Computed values

| Compound | Case | Method | Remark | Result |
|---|---|---|---|---|
| am-InGaZnO₄ with a surface OH concentration of 6.9 per nm² | Al atom (bonded to 3 C, and to O of the surface) of intact adsorbed AlEt3, adsorption density 0.86 nm⁻² | r2SCAN on r2SCAN+rVV10 geometries | one small patch, and a learned potential made the glass; the surface is metastable, as it has a lower form; at best metastable, as a reacted form is lower | Bader charge of Al (ground state) 2.31 e; Bader charge of Al (with the core hole, counting its charge) 2.38 e; adsorbate's gain of Bader electrons with the core hole (which overstates the charge transfer) 0.14 |
| interstitial hydrogen in amorphous In₂O₃ | sample mean | HSE06 (relaxed in HSE06) | a learned potential made the glass; not checked against measurements; the RPA puts such levels lower in energy | transition level below conduction band (+1/-1, between each charge's most stable site, counting only the hydride at -1) -1.35 eV |
| reaction Mo(HN(CH3)2)(N(CH3)2)(NH)* → Mo(N(CH3)2)(NH)* + HN(CH3)2* on Mo/N-terminated β-Mo2N(001) | - | optB88-vdW//rev-vdW-DF2 | this method puts whole depositions too far uphill | reaction energy (each species adsorbed separately) -0.30 eV |
| Al-terminated θ-CuAl2(110) roughened by a compact island of about half a monolayer of its own atoms | cut with its top layer 1.35 Å above the next (Al) layer, termination variant 1, 163 Å² surface cell | PBEsol + Boltzmann transport | the same calculation in r2SCAN missed its lab check on pure metals | diffuseness 1 - p of electron scattering (share of drift momentum lost, 0 if specular) 0.849; added resistivity times thickness per surface of a thick film (averaged over current directions) 10.61 μΩ cm nm; added resistivity times thickness per surface of a thick film (current along [001]) 10.44 μΩ cm nm; added resistivity times thickness per surface of a thick film (current along [1-10]) 10.75 μΩ cm nm |
| bare Ru(0001) | reaction HfCp2Cl2 → Hf(C5H5)2Cl* + Cl* (HfCp2Cl2 = dichlorobis(cyclopentadienyl)hafnium) at a full inhibitor layer of acetylacetone (enol) (bound by Hacac → C5H7O2* + ½ H2; 2.5 per nm²), 1.57 nm² cell, gas at 10 Pa | transition-state theory on r2SCAN+rVV10 | not checked against measurements; from a constrained structure, not a true saddle; other bonds change too; the inhibitors move aside, over an unknown barrier; the product can fall back, so it assumes a further step that takes 1 s; the top may be a constrained point on the way into the layer; with estimated vibrations | log10 of the net rate per site in s⁻¹, ignoring competing reactions (150 °C) -7.6; log10 of the net rate per site in s⁻¹, ignoring competing reactions (250 °C) -8.9; log10 of the net rate per site in s⁻¹, ignoring competing reactions (350 °C) -9.8 |
| the gas-phase dissociative ionization e⁻ + Ti(allyl)Cl3 → Ti(allyl)Cl2⁺ + Cl + 2 e⁻ | - | r2SCAN-D4//ωB97X-D3(BJ) | not checked against measurements | thermochemical threshold energy at 0 K 11.17 eV |
| amorphous In-Ga-Zn-O (In:Ga:Zn = 1:4:1) | Ga atom (neighbours O at 1.93, 1.97, 1.98, 2.02 and 2.34 Å; H at 1.62 Å; nearest metal Ga at 2.83 Å; 1.62 Å from the defect) at interstitial H (charge -1; as H on metal; nearest metals Ga at 1.6 Å, Ga at 2.2 Å, Ga at 3.2 Å, Ga at 3.3 Å and In at 3.4 Å) | r2SCAN ΔSCF | not checked against measurements; a learned potential made the glass; usually not the lowest form at this charge; includes a lasting rearrangement of the glass; without the cell's charged background, about 0.2 eV higher per unit of positive charge | core-level Ga 2p binding-energy shift (relative to its element's mean in the defect-free film) -0.69 eV |
| P4mm BaTiO₃(001) ferroelectric capacitor with SrO-terminated SrIrO₃(001) top and bottom electrodes in short circuit | 17 cation planes thick, ending in TiO2, cubic perovskite SrIrO3 strained to fit the film, abrupt single-domain model, at the interface that the polarization points toward | r2SCAN+rVV10 | not checked against measurements | areal density of contacts from the film's Ti to the electrode's Sr 25.4 per nm²; shortest length of contacts from the film's Ti to the electrode's Sr 3.39 Å; mean length of contacts from the film's Ti to the electrode's Sr 3.39 Å; areal density of contacts from the film's Ba to the electrode's Sr 6.4 per nm²; shortest length of contacts from the film's Ba to the electrode's Sr 3.96 Å; mean length of contacts from the film's Ba to the electrode's Sr 3.96 Å |